- SnKS2 [P63/mmc, #194]: r2SCAN, from the Fermi surface mean intraband plasma frequency at the r2SCAN level 2.84 eV
- Pb5BiTe6 [P-3m1]: r2SCAN, from the Fermi surface mean intraband plasma frequency at the r2SCAN level 2.43 eV
- HfS (hafnium monosulfide) [P63/mmc, #194]: r2SCAN, from the Fermi surface mean intraband plasma frequency at the r2SCAN level 0.99 eV